DFT-r2SCAN gives the La-Ru-Sn compound La5RuSn2 (#55) a resistivity times mean free path along worst axis of 36.7 ×10⁻¹⁶ Ω m². DFT-r2SCAN gives Gd2HfN3 (P-3m1) a resistivity times mean free path along worst axis of 30.6 ×10⁻¹⁶ Ω m². DFT-r2SCAN gives the Zr-Nb-Ir compound Zr6NbIr5 (#65) a resistivity times mean free path along worst axis of 16.4 ×10⁻¹⁶ Ω m². DFT-r2SCAN predicts that the Pt-Cu-Au compound PtCu5Au6 (#71) has a resistivity times mean free path along worst axis of 10.9 ×10⁻¹⁶ Ω m².